Calculated properties

Q: What does DFT (r2SCAN) give for BAs (F-43m) (in shear on (110) along [1-10], other stresses relaxed)?
A: The B-As bond length (most elongated bond of this type) under a shear strain of 17.5% is 2.091 Å, the B-As bond length (most elongated bond of this type) under a shear strain of 21% is 2.099 Å, the B-As bond length (most elongated bond of this type) under a shear strain of 24.5% is 2.107 Å, the B-As bond length (most elongated bond of this type) under a shear strain of 28% is 2.115 Å, the B-As bond length (most elongated bond of this type) under a shear strain of 31.5% is 2.124 Å and the B-As bond length (most elongated bond of this type) under a shear strain of 35% is 2.134 Å.